Crystal & Symmetry & System & measured & Functional & Remark & Result \\
\hline
orthorhombic As₂S₅ (arsenic(V) sulfide) & Fdd2, orthorhombic & Cl substituting for S (next to 2 As), 1 in 30 & undoped As2S5 (amorphous): optical gap 2.2 eV (optical absorption edge) & r²SCAN & doubtful & calculated widest gap near the Fermi level 1.131 eV \\
hexagonal N₄NbTa₂V(11-20) surface & P-6m2, hexagonal & 4.3 Å film & - & LDA & doubtful: it includes the strain energy of another functional's geometry & surface energy 3.64 J/m² \\
As₂Te₃ (arsenic(III) telluride) & - & Cl substituting for Te (3-fold site) in a sheet, 4.76% Cl & - & PBEsol & doubtful & work function 4.24 eV \\
hexagonal Ga₃Ir₂RhZr₃ & P-62m, hexagonal & - & - & PBEsol & - & energy of formation -0.88 eV per atom \\